Computed values

VMoNbO<sub>6</sub> (space group Cm, #8); PBE; average of the 6 shortest interatomic distances from the Mo site: 2.047 angstrom
TaMo<sub>5</sub>N<sub>6</sub> (space group Cm, #8); PBE; average of the 6 shortest interatomic distances from the Mo site: 2.197 angstrom
Mo<sub>2</sub>TiN<sub>3</sub> (space group P2/m, #10); PBE; average of the 6 shortest interatomic distances from the Mo site: 2.170 angstrom
Mo4Se5Te3 (space group Cm); PBE+D3(BJ); average of the 6 shortest interatomic distances from the Mo site: 2.600 angstrom
MoTiN<sub>2</sub> (space group C2, #5); PBEsol; average of the 6 shortest interatomic distances from the Mo site: 2.164 angstrom
W<sub>2</sub>MoIrO<sub>8</sub> (space group Cmm2, #35); r²SCAN (remark: doubtful); average of the 6 shortest interatomic distances from the Mo site: 2.044 angstrom
Hf<sub>2</sub>ZrMoO<sub>8</sub> (space group P2, #3); PBE; average of the 6 shortest interatomic distances from the Mo site: 2.051 angstrom
HfMoV<sub>2</sub>O<sub>8</sub> (space group P2, #3); PBEsol; average of the 6 shortest interatomic distances from the Mo site: 1.965 angstrom